Se on N's site in β-Si3N4 [P63/m] (2c (on the threefold axis) N site, charge +1) was studied in HSE06 (remark: its small supercell probably lowers the symmetry), where its radial distance R of the 3 nearest Si atoms from Se equals 2.18 Å and its Se–Si stretching force constant for the 3 nearest Si neighbors equals 13.3 eV/Å².
Zn(C$_{2}$H$_{5}$)(hfac)* → Zn(C$_{2}$H$_{5}$)* + hfac* on the Ir(111) surface (hfac: hexafluoroacetylacetonate) was studied in optB88-vdW//rev-vdW-DF2 (remark: this method puts whole depositions too far uphill), where its Δ$_{r}$E for separately adsorbed species equals 0.28 eV.
Within LAK on r2SCAN geometries, an O atom (bonded to 2 In and 1 Ga; 3.26 Å from the defect) at an O vacancy holding one H (charge +1; as H on metal; the missing O was bonded to 2 In and 2 Zn; nearest metals Zn at 1.7 Å, Zn at 2.0 Å, In at 2.1 Å, In at 3.0 Å and In at 3.5 Å) in melt-quenched amorphous InGaZnO$_{4}$ (quench rate 270 K/ps) (remark: such values missed their lab check; a learned potential made the glass) is found to have a C_Q(¹⁷O) of 4.35 MHz.
The V$_\text{O}$–V$_\text{O}$ center in alpha-aluminum(III) oxide [No. 167] (charge +1, spin 1/2, about Ci symmetry, nucleus: Al with 4 O at 1.85 to 1.97 Å, 3.27 Å from the atom with the most spin, mean of 2 alike) was studied in r2SCAN on HSE06 geometries, where its aluminum-27 nuclear quadrupole coupling eQV_zz/h equals 8.39 MHz and its spin-up minus spin-down electron count in the atom's Voronoi cell equals 0.086 electrons.
the reaction CuO(cod)* → Cu(cod)* + O* on Cu(111) (cod: 1,5-cyclooctadiene) was studied in rev-vdW-DF2 (remark: this method missed its lab check; the saddle has no imaginary mode on a rigid slab; the top lies below the separated reactants or products), where its energy barrier for the surface reaction from the adsorbed initial state equals 0.06 eV.
Within ωB97X-D3(BJ), gaseous TaCl(OMe)⁻ (triplet, anion of: chloro(methoxo)tantalum) (remark: a ground state's spin is unsure) is found to have a Ta-Cl internuclear distance of 2.381 Å, a Ta-O internuclear distance of 1.890 Å and a ∠Cl–Ta–O of 179 deg.
gaseous CHClBrI (name: bromochloroiodomethane) was studied in ωB97M-V without VV10//ωB97X-D3(BJ) (remark: not checked against measurements), where its average static electronic dipole polarizability equals 12.4 Å^3.
Within r2SCAN, an O atom (of a hydroxyl; neighbours Ga at 1.94 Å (which has 5 O), Ga at 2.00 Å (5 O); H at 0.971 Å; 0.97 Å from the defect) at an O vacancy holding two H (charge +2; as one H on metal and a hydroxyl; the missing O was bonded to 1 In, 1 Ga and 2 Zn; nearest metals Ga at 1.7 Å, Zn at 2.1 Å, Zn at 2.3 Å, In at 2.8 Å and Ga at 3.5 Å) in a-In–Ga–Zn–O with cation ratio In:Ga:Zn = 1:3:2 (remark: not checked against measurements; a learned potential made the glass; without the cell's charged background, about 0.2 eV higher per unit of positive charge; with the core hole its sign may differ) is found to have an initial-state oxygen 1s core-electron binding energy minus its mean value in the film without defects of 1.34 eV and an initial-state oxygen 1s core-electron binding energy minus that of the same atom without the defect of 1.67 eV.
the gas-phase reaction [BHMe2]2 → 2 BHMe2 was studied in a collision-limit estimate on CCSD(T)//PBE0-D3(BJ) (remark: not checked against measurements), where its log₁₀ of the upper-bound high-pressure-limit rate coefficient in s⁻¹ at 200 °C equals 9.1, its log₁₀ of the upper-bound high-pressure-limit rate coefficient in s⁻¹ at 300 °C equals 11.0 and its log₁₀ of the upper-bound high-pressure-limit rate coefficient in s⁻¹ at 400 °C equals 12.3.
Within r2SCAN with HSE06 band edges, Se$_\text{Ge}$ in zincblende Ge$_{0.5}$Si$_{0.5}$ [No. 216] is found to have a zero-phonon energy for electron capture at a centre of charge +2 of 0.75 eV.
Within harmonic transition-state theory on rev-vdW-DF2, the reaction Al(CH3)* + H* → Al* + CH4* on Mo(110) (remark: this method missed its lab check on barriers; only an estimate, as no saddle converged) is found to have a log10 of the forward rate constant in s⁻¹ at 200 °C, per site at unit coverages of -2.2, a log10 of the forward rate constant in s⁻¹ at 300 °C, per site at unit coverages of 0.1, a log10 of the forward rate constant in s⁻¹ at 400 °C, per site at unit coverages of 1.7 and a lg(k$_{rev}$/s⁻¹) at 300 °C, site-normalised, unit coverages of 5.1.
Within HSE06 on r2SCAN+rVV10 geometries, a free-standing (100) film of 6 cation layers cut from polar orthorhombic (Pca21) ZrO2 (polar axis c, with 1 × (3 O replaced by 2 N) on each face per 26 Å² cell) (remark: not checked against measurements; the k-mesh can miss a band edge) is found to have an ionisation potential referenced to the higher of the two faces' vacuum levels of 6.75 eV, a surface ionization potential on the side where the vacuum level lies lower of 6.71 eV, a depth of the conduction band minimum below the higher of the two surface vacuum levels of 2.79 eV, an electron affinity relative to the lower of the film's two vacuum levels of 2.75 eV and a calculated band gap (counting any surface states) of 4.0 eV.
Within r2SCAN+rVV10, the reaction O-H* + MoOF4 → O-MoOF3* + HF on amorphous SiO$_{2}$ with 4.1 OH/nm² (lateral cell area: 1.45 nm²) (remark: this method missed its lab check on barriers; one patch of a glass that a learned potential made; the slab has a lower form) is found to have an activation energy E$_{a}$ referenced to the adsorbed state of 0.47 eV and a transition-state energy relative to the separated reactants of -0.59 eV.
Within r2SCAN on HSE06 geometries, the V$_\text{N}$–C$_\text{N}$ center in wurtzite aluminium nitride (charge +3, spin 1/2, about Cs symmetry, nucleus: Al with 4 N at 1.88 to 1.92 Å, 4.82 Å from the atom with the most spin, mean of 2 alike) (remark: the isotropic part lacks core polarization) is found to have an isotropic hyperfine parameter a for ²⁷Al of 5.81 MHz and a ²⁷Al anisotropic hyperfine constant b (A∥ = a + 2b) of 1.72 MHz.
β-molybdenum monoboride [No. 63] (at the r2SCAN equilibrium geometry, lattice constants ordered c < a < b) was studied in r2SCAN+SOC + Boltzmann transport with a constant mean free path (remark: the same calculation in r2SCAN missed its lab check), where its effective carrier density derived from the magnitude of the averaged Hall coefficient at 295 K equals 7.29 ×10²² cm⁻³ and its ratio of Hall mobility to mean free path (in nm) at 295 K equals 1.17 cm² V⁻¹ s⁻¹.
Within r2SCAN, GaN (P63mc) with Be on 2.78% of the Ga sites (1.2×10²¹ cm⁻³) (periodic array of neutral dopants, at the undoped r2SCAN lattice, no spin-orbit coupling) (remark: the same calculation in HSE06 missed its lab check) is found to have a conductivity effective mass along c for the undoped host with rigid bands at the same hole concentration of 1.46 m₀ and a hole optical effective mass perpendicular to c from the rigid bands of the pristine host at equal carrier density of 1.44 m₀.